Computed values

| compound | system | theory | remark | result |
|---|---|---|---|---|
| vacant O site with Cl introduced at the defect near the boundary between Al2O3 and (001)-oriented Si | 0.2 Å into amorphous Al2O3 from interface 1, the upper Si(001) face against Al2O3 | DFT-HSE06 | one site in one model; not checked against measurements | binding energy (positive if bound) relative to a free Cl atom (charge 0 before and after) 0.80 eV; binding energy (positive if bound) relative to a free Cl atom (Fermi level at the VBM of Si) 2.09 eV; binding energy (positive if bound) relative to a free Cl atom (Fermi level at mid-gap of Si) 1.52 eV; binding energy (positive if bound) relative to a free Cl atom (Fermi level at the CBM of Si) 1.15 eV |
| Ge dangling bond (Ge_3≡Ge•) with added Cl near the GeO2/Ge(001) interface | depth in Ge = 1.4 Å, relative to interface 2 | DFT-r2SCAN | one site in one model; the site was built around H, so may be tight; a lower structure may be missing; not checked against measurements | binding energy (positive if bound) relative to a free Cl atom (charge 0 before and after) 2.34 eV; binding energy (positive if bound) relative to a free Cl atom (Fermi level at the VBM of Ge) 2.26 eV; binding energy (positive if bound) relative to a free Cl atom (Fermi level at mid-gap of Ge) 2.13 eV; binding energy (positive if bound) relative to a free Cl atom (Fermi level at the CBM of Ge) 2.00 eV |